We ran PET-OMat-S (machine-learned potential) on Ti3NbCoAl5 (P4mm) and found that its lowest Γ-point phonon frequency excluding acoustic modes (imaginary reported as negative) is 75.79 cm⁻¹.
When Cr3Co (Pm-3n) is calculated with MEAM (force field), the lowest Γ-point phonon frequency excluding acoustic modes (imaginary reported as negative) is 158.5 cm⁻¹.
We ran PET-OMat-S (machine-learned potential) on V5TaSiC3 (P3m1) and found that its lowest Γ-point phonon frequency excluding acoustic modes (imaginary reported as negative) is -106.5 cm⁻¹.
When Nb5Ag2 (I4/mmm) is calculated with PET-OMat-S (machine-learned potential), the lowest Γ-point phonon frequency excluding acoustic modes (imaginary reported as negative) is 44.48 cm⁻¹.
We ran PBEsol on GaAl2PAs2 (Imm2) (biaxial ε∥ = -3%, (100) plane) and found that its lowest Γ-point phonon frequency excluding acoustic modes (imaginary reported as negative) is 86.16 cm⁻¹, its mean electronic dielectric constant ε∞ is 9.998 and its mean long-wavelength refractive index is 3.162.
When Sc2ZnSnN4 (Pm) is calculated with PBEsol, the lowest Γ-point phonon frequency excluding acoustic modes (imaginary reported as negative) is 99.55 cm⁻¹.
We ran r²SCAN+D3(BJ) on C32H16O6 (P2_1/c) and found that its lowest Γ-point phonon frequency excluding acoustic modes (imaginary reported as negative) is 13.39 cm⁻¹.
When ordered AuAlS1.5Te0.5 (C2) is calculated with PET-OMat-S (machine-learned potential), the lowest Γ-point phonon frequency excluding acoustic modes (imaginary reported as negative) is -34.26 cm⁻¹.
When GaAlPSb (P3m1) (+3.38% shear strain between [0001] and [11-20]) is calculated with PET-MAD-S 1.6 (machine-learned potential), the lowest Γ-point phonon frequency excluding acoustic modes (imaginary reported as negative) is 62.53 cm⁻¹.
We ran PBEsol on NaLaZr2O6 (R3) and found that its lowest Γ-point phonon frequency excluding acoustic modes (imaginary reported as negative) is 111.0 cm⁻¹, its mean electronic dielectric constant ε∞ is 4.776, its mean long-wavelength refractive index is 2.185 and its birefringence Δn (ne − no) is -0.052.
We ran SevenNet-l3i5 (machine-learned potential) on Hf3Pd4Si4 (Immm) and found that its lowest Γ-point phonon frequency excluding acoustic modes (imaginary reported as negative) is 44.52 cm⁻¹.
We ran PET-OMat-S (machine-learned potential) on MnCo2In (Fm-3m) and found that its lowest Γ-point phonon frequency excluding acoustic modes (imaginary reported as negative) is 192.2 cm⁻¹.